At the HSE06 on r²SCAN geometries level, an O atom (bonded to 3 In; 3.09 Å from the defect) at interstitial H (charge -1; as H on metal; nearest metals In at 1.8 Å, Ga at 2.3 Å, Ga at 2.7 Å, Zn at 2.8 Å and Zn at 3.0 Å) in amorphous In-Ga-Zn-O (In:Ga:Zn = 4:2:3) (remark: such values missed their lab check; a learned potential made the glass; usually not the lowest form at this charge) shows a C_Q (e²qQ/h) of ¹⁷O of 5.37 MHz.
According to DD-r²SCAN + one-dimensional multiphonon theory with HSE06 coupling, the (Sn_Si–H_i) defect complex in diamond cubic silicon (space group Fd-3m) (μ_tot(q = +1) = 0 μB, μ_tot(q = 0) = 1 μB, q = +1 in a metastable atomic configuration) (remark: one charge is never the lowest (negative U); such values missed their lab check badly, and real capture can be far faster) has a direct MPE hole capture cross section at 300 K (initial charge 0) of 1.2e-14 cm².
According to HSE, AgSbTe2 (space group P4/mmm) (r2SCAN structure) (remark: without dispersion, so weakly bound layers or chains may lie too far apart; the lattice has imaginary phonons at 295 K in one or more functionals) has a v_F (Fermi-surface average) of 8.26 ×10⁵ m/s.
At the rev-vdW-DF2 level, Ti(OMe)4 adsorbed on bare Mo(110) (0.89 intact molecules per nm²) shows a minimum Ti-Mo distance between adsorbate Ti and surface Mo of 2.65 Å.